| Formula | Symmetry | Method | Formation energy [eV per atom] |
|---|---|---|---|
| Ta6CSb | R-3 | DFT (r2SCAN) | -0.12 |